First-principles data

According to HSE12, Ag<sub>2</sub>CuZn<sub>3</sub> (010) (Cmmm) (6.3 Å film) has a density of states within about 0.2 eV of the Fermi energy of 0.337 states/eV per atom.

At the HSE12s level, a (110) film of Sc4PdIn3 (about 9 Å thick (on the ordered crystal's own axes), with Ga for the outermost In) shows a density of states within about 0.2 eV of the Fermi energy of 0.511 states/eV per atom.

At the r²SCAN level, UPAs (100) (P4/nmm) (7.6 Å film) shows a density of states within about 0.2 eV of the Fermi energy of 0.839 states/eV per atom, a spin polarization near E<sub>F</sub> of 46.06 % and a maximum spin magnetic moment on a single atom of 1.803 μB.

At the r²SCAN level, Ba<sub>2</sub>Rh (110) (P4<sub>2</sub>/mnm) (10.1 Å film) shows a density of states within about 0.2 eV of the Fermi energy of 1.034 states/eV per atom.

According to BEEF-vdW, Sc<sub>2</sub>NiAs (010) (Amm2) (5.5 Å film) has a density of states within about 0.2 eV of the Fermi energy of 1.212 states/eV per atom.

At the HSE level, CaAuAs (11-20) (P-6m2) (19.5 Å film) shows a density of states within about 0.2 eV of the Fermi energy of 0.168 states/eV per atom.

At the DFT-LDA level, a (110) thin film of Sr<sub>3</sub>Zn<sub>2</sub>Sn<sub>4</sub> (about 9 Å thick (on the ordered crystal's own axes), with Si for the outermost Sn) shows a density of states within about 0.2 eV of the Fermi energy of 0.406 states/eV per atom.

At the GGA-PBEsol level, the (010) surface of TiCoNi2Al2 (Cmmm) (18.6 Å film) shows a density of states within about 0.2 eV of the Fermi energy of 0.504 states/eV per atom.